PBE0-D3(BJ)//ωB97X-D3(BJ) predicts that the gas-phase reaction WF6 + cyclo[OSiH2OSiH2] → W(OSiH2OSiH2F)F5 (second reactant: a molecular model of a siloxane ring of two Si; surface modeled: silica) (remark: not checked against measurements) has a molar reaction enthalpy ΔrH at T = 298 K of -175.6 kJ mol⁻¹.